Calculated properties

MgZnS₂(112̄0) surface in #160, film 7.8 angstroms in thickness; PBEsol; average distance from each atom to its closest neighbor: 2.305 Å; slab thickness d between the centres of the outermost atoms: 6.309 Å; min. internuclear distance: 2.241 Å
HfZrSi₂O₈ in #82, P_O center (site 1 of 2), 1 out of 16; PBE; substitution energy: 7.90 eV
Sb₃Ga₃Se₆TeS₂, sheet; PBE (remark: doubtful); EA: 4.44 eV
ZrMoN2 in P-6m2, neutral Zr vacancy, 32-atom cell, from the pure elements; PBE; ΔEf: 3.30 eV
GeC, neutral C vacancy in a sheet, 32-atom cell; PBEsol (remark: doubtful); ionisation energy: 4.81 eV
MoSTe, sheet; LDA (remark: doubtful); ionisation energy: 4.73 eV
Sn₂GeSe₆ in #148, sheet, 2 ML; MS2; calculated minimum vertical band gap: 0.804 eV
TiRu₂Cu(110) surface in #123, film 8.7 angstroms in thickness; PBE; DOS within ~0.2 eV of EF: 1.137 states/eV per atom
Mo₄TeSeS₆, sheet; GFN1-xTB (tight binding); directionally averaged hole effective mass (harmonic mean): 1.936 mₑ
B-tantalum pentoxide in #15, neutral V_O center (site 2 of 3), 28-atom host supercell; LDA; calculated largest energy gap near the Fermi level: 2.534 eV; calculated occupied-unoccupied gap: 0.191 eV; vs measured: undoped Ta2O5 (phase not stated): band gap 4.2 eV (300 K)
InGaSeTe in #8, sheet, 1-layer; r2SCAN (remark: doubtful: it includes the strain energy of another functional's geometry); formation energy per atom: -0.52 eV atom⁻¹
HfSnSe₄ in #10, sheet, 2 ML; RPBE; DOS within ~0.2 eV of EF: 0.207 states/eV per atom
L12 MnPt3 in Pm-3m, (111) surface, 11.2 Å film; revPBE (remark: doubtful); DOS within ~0.2 eV of EF: 0.883 states/eV per atom
NaSbSe₂ in #12; PBEsol; lattice parameter a: 7.075 Å; b: 4.090 Å; unit cell dimension c: 7.385 Å; density: 4.966 g/cm^3; average distance from each atom to its closest neighbor: 2.904 Å; average distance d_avg from Se to the 6 nearest atoms: 2.939 Å; vs measured: NaSbSe2 (β, NaCl type, high-temperature modification, Fm-3m): density 4.73 g/cm³ (X-ray density)
Ga₂AlAs₃ in #36; LDA (remark: doubtful: it includes the strain energy of another functional's geometry); formation energy per atom: -0.35 eV atom⁻¹
TaMoS₄ in #187, P_S center (next to 3 Mo), 1 out of 16; LDA (remark: doubtful); DOS within ~0.4 eV of EF: 0.436 states/eV per atom
In₂Al₂As₃Sb in #6; PBE; calculated E_gap: 0.00 eV
InGaTe2 in P-6m2; PBE+D3(BJ); lattice parameter a: 4.200 Å; unit cell dimension c: 17.00 Å
MgZnO₂ in #115, neutral Mg_Zn center, 64-atom supercell, referenced to the pure elements; PBEsol (remark: doubtful: it includes the strain energy of another functional's geometry); ΔEf: -2.36 eV
NbSiC₂(112̄0) surface in #186, film 6.4 angstroms in thickness; PET-OMAD-S (machine-learned potential); surface energy σ: 1.79 J/m²
CrPtSe₄, sheet; PBE; magnetic moment per atom: 0.39 μB per atom
Sr₄SiIBr₃ in #215, neutral V_Sr center, 36-atom host supercell; HSE03 (remark: doubtful: the step to a band edge, which was taken from another method's bands, may not hold here); calculated largest energy gap near the Fermi level: 0.542 eV; calculated occupied-unoccupied gap: 0.043 eV
copper indium telluride (CuInTe₂) in #12; PBE; formation energy per atom: -0.12 eV atom⁻¹; vs measured: CuInTe2 (I-42d): formation enthalpy -107.1 kJ/mol, or -0.2775 eV/atom
GaAl₃PAs₃ in #160, Si_Ga center, 1 out of 4; SevenNet-l3i5 (machine-learned potential); substitution energy: 0.78 eV